GGA-PBEsol predicts that U2Ru2Ga intermetallic (#127) has an average DOS within approximately ±0.2 eV of the Fermi level of 1.607 states/eV per atom, a GH of 42.50 GPa, an E_VRH of 117.9 GPa, a second-order elastic constant C11 of 209.4 GPa, a second-order elastic constant C12 of 146.4 GPa and a second-order elastic constant C13 of 154.2 GPa.
GGA-PBEsol gives molybdenum oxide (MoO3) (#191) an average DOS within approximately ±0.2 eV of the Fermi level of 0.166 states/eV per atom and an average vF of 6.365 10⁵ m/s.